DFT results

- interstitial hydrogen near the interface of an Al$_{2}$O$_{3}$ layer on In-terminated InP(001), 4.4 Å into the amorphous Al2O3 from interface 1, the upper cation-terminated (001) face of InP against Al2O3, bonded to 1 O at charge +1, bonded to 2 Al at charge -1: r2SCAN (remark: one site in one model; shallow levels aren't counted; its depth differs with its charge) charge state stable throughout the band gap of InP 1 e